DFT results

Within HSE06, the Ba-Pd-Ga compound BaPdGa3 in I4mm, no. 107 (remark: doubtful: it includes the strain energy of another functional's geometry) is found to have an enthalpy of formation of -0.62 eV/atom.

CaPdF6 (calcium palladium fluoride) in Fm-3m, no. 225 was studied in PBEsol, where its enthalpy of formation equals -2.30 eV/atom.

AuIn2Cu2Sb (gold indium copper antimonide) in R-3m, no. 166 was studied in PBEsol, where its enthalpy of formation equals -0.04 eV/atom.

Within HSE06, YHfPt4Ge2 (yttrium hafnium platinum germanide) in P-6m2, no. 187 (remark: doubtful: it includes the strain energy of another functional's geometry) is found to have an enthalpy of formation of -1.10 eV/atom.

Within SevenNet-l3i5 (machine-learned potential), MgHg5Se4Te2 in P31m is found to have an enthalpy of formation of -0.33 eV/atom.

SrAl2S2Se2 in Cccm was studied in r2SCAN, where its enthalpy of formation equals -1.59 eV/atom.

Within OFR2, the Mo-Pt compound MoPt in Amm2, no. 38 is found to have an enthalpy of formation of -0.28 eV/atom.

TiCuZnIn in Pmmm was studied in HSE06 (remark: doubtful: it relaxed to a cell whose proportions differ from the given one's by over 8%), where its enthalpy of formation equals -0.10 eV/atom.

Within BEEF-vdW, the Ba-La compound BaLa3 in P4/mmm, no. 123 is found to have an enthalpy of formation of 0.08 eV/atom.

InGa2N3 (indium gallium nitride) in P3m1, no. 156 was studied in SevenNet-l3i5 (machine-learned potential), where its enthalpy of formation equals -0.26 eV/atom.

Within PBEsol, the W-Cu-Rh compound W2CuRh in Pmm2, no. 25 is found to have an enthalpy of formation of 0.07 eV/atom.

BeZn3Se4 (beryllium zinc selenide) in Pm, no. 6 was studied in PET-OMat-S (machine-learned potential), where its enthalpy of formation equals -0.71 eV/atom.

Within r2SCAN, BiSb3O8 in C2, no. 5 is found to have an enthalpy of formation of -1.51 eV/atom.

the Y-Mo-Ga compound YMoGa in P4/nmm, no. 129 was studied in SevenNet-l3i5 (machine-learned potential) (remark: doubtful: it relaxed to a cell whose proportions differ from the given one's by over 8%), where its enthalpy of formation equals -0.29 eV/atom.

Within r2SCAN, GaLiSeS in I2_12_12_1, no. 24 is found to have an enthalpy of formation of -1.13 eV/atom.

Within LDA, La3NOSe2 in C2/m, no. 12 (remark: doubtful: it includes the strain energy of another functional's geometry) is found to have an enthalpy of formation of -2.39 eV/atom.

the Mn-Fe-Co-Ni compound MnFeCo2Ni8 in Fmm2, no. 42 was studied in PBEsol, where its enthalpy of formation equals -0.01 eV/atom.

HfW2C3 (hafnium tungsten carbide) in P-3m1, no. 164 was studied in AM05, where its enthalpy of formation equals -0.24 eV/atom.

Within PET-OMAD-S (machine-learned potential), the Ag-La-Y compound Ag4LaY in F-43m, no. 216 is found to have an enthalpy of formation of -0.21 eV/atom.

Within LDA, AlGeO3 in P-31m, no. 162 (remark: doubtful: it includes the strain energy of another functional's geometry) is found to have an enthalpy of formation of -2.57 eV/atom.

the Ta-W-Li compound TaW5Li4 in Cmmm, no. 65 was studied in MACE-MPA-0 (machine-learned potential), where its enthalpy of formation equals 0.50 eV/atom.

Ni8Ga in I4/mmm was studied in PBEsol, where its enthalpy of formation equals -0.13 eV/atom.

Within PBEsol, ordered Sc0.5In0.5N in P2/m, no. 10 is found to have an enthalpy of formation of -0.94 eV/atom.

Within LDA, Ag2ZnGa2 in P-3m1 (remark: doubtful: it includes the strain energy of another functional's geometry) is found to have an enthalpy of formation of 0.00 eV/atom.

Mo2Ru3Ag3 in Amm2 was studied in BLYP (remark: doubtful: it includes the strain energy of another functional's geometry), where its enthalpy of formation equals 0.42 eV/atom.

the Li-La-Sc-Cd compound LiLaScCd in F-43m, no. 216 was studied in PET-OMat-S (machine-learned potential), where its enthalpy of formation equals -0.08 eV/atom.

Within r2SCAN, Al5NP4 in R3m is found to have an enthalpy of formation of -0.70 eV/atom.

LaPtSi2 (lanthanum platinum silicide) in R-3m, no. 166 was studied in HSE06 (remark: doubtful: it includes the strain energy of another functional's geometry), where its enthalpy of formation equals -1.08 eV/atom.

Hf2CoCuGe2 (hafnium cobalt copper germanide) in P3m1, no. 156 was studied in LDA, where its enthalpy of formation equals -0.69 eV/atom.

Within MS-PBEl, the Zn-La-Sn compound ZnLaSn in I4/mmm, no. 139 (remark: doubtful: it includes the strain energy of another functional's geometry) is found to have an enthalpy of formation of -0.57 eV/atom.

Within r²SCAN+D3(BJ)+SOC, NbRuN2 in Pmc21 is found to have an enthalpy of formation of -0.43 eV/atom.

Within r2SCAN, Zr2RuIn in P4/mmm is found to have an enthalpy of formation of -0.49 eV/atom.